## low-density a-InGaZnO4 (ρ = 4.75 g/cm³), O atom (bonded to 1 In and 2 Zn; 2.24 Å from the defect) at interstitial H (charge -1; as a hydroxyl; nearest metals Ga at 2.3 Å, Zn at 2.4 Å, In at 2.6 Å, Zn at 2.9 Å and In at 3.0 Å)
r²SCAN results
remark: such values missed their lab check; a learned potential made the glass; metals trap two of the electrons, and in HSE06 such forms are almost never as stable as charge +1
quadrupole coupling C_Q of ¹⁷O: 4.49 MHz
field-gradient asymmetry η: 0.72

## OH-terminated α-Al2O3(0001) with 15.3 bridging OH nm⁻², band of the O-H stretch of weakly hydrogen-bonded OH bonded to two Al (3 modes per cell) at the reacting site after the step O-H* + HfCl4 → O-HfCl3* + HCl, simulation cell of 1.4 nm²
r²SCAN+rVV10 results
remark: such values missed their lab check in r2SCAN+rVV10; the product may have lower forms
harmonic wavenumber (intensity-weighted mean): 3723 cm-1
harmonic wavenumber with D in place of H: 2711 cm-1

## decomposition of adsorbed CH2NH2 to adsorbed CH2 and adsorbed NH2 on the Cu(111) surface
harmonic transition-state theory on r²SCAN+rVV10//rev-vdW-DF2 results
remark: the same calculation in rev-vdW-DF2 missed its lab check on barriers
log10 of the forward rate constant in s⁻¹ (200 °C): 0.1
log10 of the forward rate constant in s⁻¹ (300 °C): 2.3
log10 of the forward rate constant in s⁻¹ (400 °C): 3.9
log10 of the backward rate constant in s⁻¹ (300 °C, per site at unit coverages): 3.9

## dissociation of adsorbed CH2NH2 into CHNH2* and H* on Si-terminated TaSi2(10-12)
harmonic transition-state theory on RPBE//rev-vdW-DF2 results
remark: the surface itself rearranges
log10 of the backward rate constant in s⁻¹ (300 °C, per site at unit coverages): 6.4

## 3C-silicon carbide, silicon-site boron (BSi), 3C polytype, charge 0, spin 1/2, about C3v symmetry, nucleus: C with 3 Si at 1.86 Å, with the most spin
PBEsol on HSE06 geometries results
isotropic ¹³C hyperfine coupling a: 56.7 MHz
axial ¹³C hyperfine coupling b (A∥ = a + 2b): 40.5 MHz
net spin on the atom (in its Voronoi cell): 0.452 electrons

## the reaction CH2CHC* → CHCHC* + H* on Si-terminated hexagonal MoSi2(10-11)
r²SCAN+rVV10//rev-vdW-DF2 results
remark: the same calculation in rev-vdW-DF2 missed its lab check
activation barrier from the adsorbed reactant: 0.65 eV

## a-In–Ga–Zn–O with cation ratio In:Ga:Zn = 1:1:2, O atom (bonded to 1 In and 3 Zn at 1.96 to 2.22 Å), non-defective cell, melt-quench realization 1
LAK on r²SCAN geometries results
remark: such values missed their lab check; a learned potential made the glass
quadrupole coupling C_Q of ¹⁷O: -2.23 MHz

## a-In–Ga–Zn–O with cation ratio In:Ga:Zn = 2:1:3, O atom (bonded to 1 In, 1 Ga and 1 Zn; 3.37 Å from the defect) at an O vacancy (charge +2; the missing O was bonded to 2 In, 1 Ga and 1 Zn; nearest metals In at 2.4 Å, In at 2.5 Å, Zn at 2.6 Å, Ga at 2.8 Å and Zn at 2.9 Å)
HSE06 on r²SCAN geometries results
remark: such values missed their lab check; a learned potential made the glass
quadrupole coupling C_Q of ¹⁷O: 4.75 MHz

## hydroxylated (-111) face of monoclinic-phase HfO2 bearing 2.3 terminal and 2.3 bridging OH groups per square nanometer, surface O atom (bonded to 2 H and Hf; donating an H bond to O; 0.4 Å above the adsorbate-free surface's top heavy atom) beside reacted HCOOH (split into CHO2 (on Hf) and H (on O)), adsorbate coverage of 0.76 per nm²
r²SCAN ΔSCF on r²SCAN+rVV10 geometries results
remark: its lab check passed, but had no case like this; other products may be lower
core-level O 1s binding energy (from the vacuum level of the adsorbate-free surface, calibrated to one measured line): 538.46 eV
core-level O 1s binding-energy shift (relative to the substrate's own line): 3.26 eV
initial-state part of the O 1s shift (relative to the substrate's own line): 1.32 eV
final-state (screening) part of the O 1s shift (relative to the substrate's own line): 1.94 eV

## amorphous SiCN:H with a hydrogen content of 39 at.% (simulation cell Si36N22C28H54), reaction Si-H + CH3OH → Si-OCH3 + H2 of one molecule with one Si-H bond, cleavage of one typical 1.49 Å bond between the attacked Si (bonded to 2 H, 2 C) and H (bonded to 1 Si)
PBE0-D3(BJ) on r²SCAN+rVV10 geometries results
remark: the same calculation in r2SCAN+rVV10 missed its lab check on reaction energies; the glass is a bond-switching model
reaction energy (from the free gas and the empty glass, with the by-product removed to the gas, negative if favourable): -0.85 eV

## the gas-phase dissociative electron attachment e⁻ + MoHF → MoF⁻ + H
B2GP-PLYP-D3(BJ)//ωB97X-D3(BJ) results
remark: not checked against measurements; a ground state's spin is unsure
thermochemical threshold energy at 0 K: 1.73 eV

## rutile MgF2 (P42/mnm), B on Mg's site
r²SCAN results
unpaired electrons (charge +1): 0.0
unpaired electrons (charge 0): 1
unpaired electrons (charge -1): 0.0
local moment on the B atom (charge 0, in its PAW sphere): 0.49 μB

## SiCl on the Co/Si-terminated (100) surface of CoSi at an initial O coverage of 10.2 atoms nm⁻², A = 1.17 nm²
optB88-vdW//rev-vdW-DF2 results
remark: the same calculation in rev-vdW-DF2 missed its lab check on clean surfaces; the surface itself rearranges; the layer rearranges into a lower form than its reference; an adsorbed state may be short-lived; the layer has a lower arrangement that the search missed; may include a further rebuilding of the surface
formation energy (against SiH4(g), HCl(g) and H2(g)): -1.69 eV
change in adsorption energy from the clean surface (positive if weaker): -0.29 eV

## OH on p(2×1)-O/Mo(110), 0.5 ML O in threefold hollows, molecular adsorption, coverage 0.89 nm⁻²
rev-vdW-DF2 results
remark: not checked against measurements
adsorption energy (negative if bound): -4.28 eV

## Hf at the coincidence interface of Cu(111) with bcc Ta(110), one solute atom per 0.78 nm², matched at 14:10 surface cells, rotated by 10.2°, Ta strained by 3.1% and -2.7%
RPBE results
remark: the same calculation in r2SCAN missed its lab check; an idealized interface, with no sites tried inside the Ta; the conductor would break within itself first
Rice-Wang change in the work of separation per solute atom (negative if embrittling) (solute on the Cu fracture surface): 0.27 eV

## TiN(001)/amorphous HfO2/TiN(001) with an excess of 5.2 O atoms nm⁻², interstitial H (2.4 Å into the amorphous HfO2 from the electrode's outer plane; nearest its centre are H at 0.0 Å, O at 1.0 Å and O at 2.5 Å) in a stack
PBEsol on r²SCAN geometries results
remark: atoms' shifts narrowly missed their lab check; one small model of the interface; the stack has a lower, rebuilt form
initial-state Hf 4f binding-energy shift caused by the defect (one atom 2.8 Å from the defect's centre): 0.07 eV
initial-state O 1s binding-energy shift caused by the defect (one atom 2.8 Å from the defect's centre): 0.05 eV
initial-state Hf 4f binding-energy shift caused by the defect (mean over 2 atoms 3.2 Å from the defect's centre): 0.00 eV
initial-state Ti 2p binding-energy shift caused by the defect (one atom 3.2 Å from the defect's centre): 0.01 eV
initial-state N 1s binding-energy shift caused by the defect (one atom 3.3 Å from the defect's centre): 0.10 eV
initial-state Ti 2p binding-energy shift caused by the defect (one atom 3.4 Å from the defect's centre): 0.07 eV

## boron at the coincidence-lattice interface of iridium (111) with the nitrogen-terminated (111) face of TiN, solute coverage 1 atom per 1.02 nm², 16:13 coincidence cell, 13.9° rotation, TiN strained 0.8% and 0.8%
r²SCAN results
remark: this method missed its lab check; an idealized interface, with no sites tried inside the TiN
Rice-Wang change in the work of separation per solute atom (negative if embrittling) (solute on the Ir fracture surface): -0.32 eV
change in the work of separation per area (solute on the Ir fracture surface): -0.05 J/m²

## B1 TiC (001)–FCC Ir (111) contact, listed bottom to top, common cell with 11:16 surface unit cells, peak strain 1%, successive crystals' close-packed directions rotated 4°
r²SCAN results
remark: an idealized interface
interlayer spacing (between the lower TiC and the upper Ir): 2.09 Å
shortest C-Ir distance (between the lower TiC and the upper Ir): 2.06 Å
shortest Ti-Ir distance (between the lower TiC and the upper Ir): 2.49 Å

## silicon, niobium interstitial defect (Nb_{i}), charge-state-specific ground-state geometry
HSE06 results
remark: the spin is unsure
isotropic principal value of the elastic dipole (positive if it expands the crystal) (charge +1, Fermi level at the valence band top): 5.9 eV

## fluorosilicate glass (SiOF) with 7% F (modelled as Si36F8O68), reaction Si-O + NH3 → Si-NH2 + H-O of one molecule with one Si-O bond, at one 1.63 Å bond picked for a low transition state and for a low product, with the attacked Si bonded to 4 O, and the leaving O to 2 Si at an angle of 123° to the bond
r²SCAN+rVV10 results
remark: barely checked against measurements; the glass is a bond-switching model; other bonds change too; probably about 0.2 eV too low, to judge by coupled cluster on molecules; includes the molecule's move from another atom, where it may react more easily
activation barrier (from the molecule's lowest state beside the bond): 0.86 eV

## gaseous TiF3(NH2), name: amidotrifluorotitanium
CCSD(T)//ωB97X-D3(BJ) results
remark: not checked against measurements; a large triples correction
anion vertical detachment energy: 1.91 eV

## amorphous ternary oxide containing indium and zinc in a mole ratio of 1 to 2, Zn atom (neighbours O at 1.90, 1.92 and 1.96 Å; nearest metal In at 2.86 Å; 3.41 Å from the defect) at an O vacancy holding one H (charge 0; as H on metal; the missing O was bonded to 4 Zn; nearest metals Zn at 1.7 Å, Zn at 1.8 Å, Zn at 2.3 Å, Zn at 3.2 Å and Zn at 3.4 Å)
HSE06 on r²SCAN geometries results
remark: a learned potential made the glass; this form is never the stable one in HSE06
net s spin on the atom (in its PAW sphere): -0.004 electrons
net p spin on the atom (in its PAW sphere): 0.000 electrons
net d spin on the atom (in its PAW sphere): 0.015 electrons

## cubic zinc-blende GaN with 4.17% of the cations substituted by Ca and 4.17% by Ti, zero external stress, random alloy modelled by one Ga44Ca2Ti2N48 SQS
r²SCAN+rVV10 results
effective coordination number of N: 3.9
mean bond length of N: 1.950 Å

## Cd-doped InP (F-43m, 3.1×10²⁰ cm⁻³, 1.56% of In sites substituted), periodic dopant array, charge state q = 0, cell fixed to the undoped r2SCAN+rVV10 lattice, no SOC
TASK on r²SCAN geometries results
remark: the same calculation in HSE06 missed its lab check
theoretical change in the band gap (undoped host with as many holes in jellium): 0.007 eV
rise of the absorption edge (undoped host with as many holes in jellium): 0.220 eV
optical effective mass (undoped host with as many holes in jellium): 0.488 m_e
unscreened plasma energy (undoped host with as many holes in jellium): 0.931 eV